At the DFT (r2SCAN) level, the zinc manganese nitride ZnMn₄N₃ in P6₃/mmc, hexagonal shows an electron occupation of the 3d subshell per zinc atom of 10, a Zn 3d-band center vs. E_F (occupied states) of -7.46 eV, an electron occupation of the 3d subshell per manganese atom of 5.3, a Mn 3d-band center vs. E_F (occupied states) of -3.60 eV, an electron occupation of the 2p subshell per nitrogen atom of 4.4 and a N 2p-band center vs. E_F (occupied states) of -5.36 eV.
At the DFT (r2SCAN) level, the hafnium niobium nitride Hf₃NbN in Pm-3m, cubic shows an electron occupation of the 5d subshell per hafnium atom of 2.8, a Hf 5d-band center vs. E_F (occupied states) of -2.07 eV, an electron occupation of the 4d subshell per niobium atom of 4.3, a Nb 4d-band center vs. E_F (occupied states) of -1.31 eV, an electron occupation of the 2p subshell per nitrogen atom of 4.1 and a N 2p-band center vs. E_F (occupied states) of -5.11 eV.
According to DFT (r2SCAN), the Sr-In-Ga compound Sr₂In₂Ga in C2/m, monoclinic has an electron occupation of the 4p subshell per gallium atom of 2.6 and a Ga 4p-band center vs. E_F (occupied states) of -2.30 eV.
According to DFT (r2SCAN), CrZn3 in Cmcm has an electron occupation of the 3d subshell per chromium atom of 5.4, a Cr 3d-band center vs. E_F (occupied states) of -2.01 eV, an electron occupation of the 3d subshell per zinc atom of 10 and a Zn 3d-band center vs. E_F (occupied states) of -7.66 eV.
According to r2SCAN+rVV10, H5 In1 O7 P2 in P6₃mc, hexagonal has an electron occupation of the 5s subshell per indium atom of 0.5, an occupied In 5s band center relative to the valence band maximum of -6.93 eV, an electron occupation of the 5p subshell per indium atom of 0.8, an occupied In 5p band center relative to the valence band maximum of -4.89 eV, an electron occupation of the 1s subshell per hydrogen atom of 0.6 and an occupied H 1s band center relative to the valence band maximum of -6.08 eV.
At the r2SCAN+rVV10 level, C₃H₉AlCl₃P in P2₁/m, monoclinic shows an electron occupation of the 3p subshell per aluminum atom of 1.5, an electron occupation of the 2p subshell per carbon atom of 3.6, an occupied C 2p band center relative to the valence band maximum of -3.58 eV, an electron occupation of the 3p subshell per phosphorus atom of 2.9, an electron occupation of the 1s subshell per hydrogen atom of 0.7 and an occupied H 1s band center relative to the valence band maximum of -5.08 eV.
According to DFT (r2SCAN), the rubidium thallium rhodium fluoride Rb₂TlRhF₆ in Fm-3m, cubic has an electron occupation of the 4p subshell per rubidium atom of 6.0, an occupied Rb 4p band center relative to the valence band maximum of -10.19 eV, an electron occupation of the 6s subshell per thallium atom of 1.8, an occupied Tl 6s band center relative to the valence band maximum of -2.87 eV, an electron occupation of the 6p subshell per thallium atom of 0.4 and an occupied Tl 6p band center relative to the valence band maximum of -5.20 eV.
According to DFT (r2SCAN), Ca2YPt4Ga3 in P-4m2 has an electron occupation of the 4d subshell per yttrium atom of 2.2, an Y 4d-band center vs. E_F (occupied states) of -2.96 eV, an electron occupation of the 5d subshell per platinum atom of 9.1, a Pt 5d-band center vs. E_F (occupied states) of -3.63 eV, an electron occupation of the 4s subshell per gallium atom of 1.3 and a Ga 4s-band center vs. E_F (occupied states) of -6.88 eV.
According to DFT (r2SCAN), the nickel tin silicide Ni₆SnSi in P4/mmm, tetragonal has an electron occupation of the 3p subshell per silicon atom of 3.0 and a Si 3p-band center vs. E_F (occupied states) of -5.04 eV.
At the DFT (r2SCAN) level, the La-In-Al compound La₃In₃Al₂ in Cmcm, orthorhombic shows an electron occupation of the 5d subshell per lanthanum atom of 2.2, a La 5d-band center vs. E_F (occupied states) of -1.70 eV, an electron occupation of the 4f subshell per lanthanum atom of 0.1, a La 4f-band center vs. E_F (occupied states) of -1.31 eV, an electron occupation of the 5s subshell per indium atom of 1.1 and an In 5s-band center vs. E_F (occupied states) of -5.78 eV.
At the r2SCAN+U level, Pu4ZrO10 in R-3m shows an electron occupation of the 6d subshell per plutonium atom of 1.3, an occupied Pu 6d band center relative to the valence band maximum of -4.20 eV, an electron occupation of the 5f subshell per plutonium atom of 4.7, an occupied Pu 5f band center relative to the valence band maximum of -1.78 eV, an electron occupation of the 4d subshell per zirconium atom of 1.7 and an occupied Zr 4d band center relative to the valence band maximum of -3.98 eV.
According to DFT (r2SCAN), the niobium cobalt phosphide NbCoP in Pnma, orthorhombic has an electron occupation of the 4d subshell per niobium atom of 4.5, a Nb 4d-band center vs. E_F (occupied states) of -3.39 eV, an electron occupation of the 3d subshell per cobalt atom of 7.9, a Co 3d-band center vs. E_F (occupied states) of -2.44 eV, an electron occupation of the 3p subshell per phosphorus atom of 3.6 and a P 3p-band center vs. E_F (occupied states) of -5.73 eV.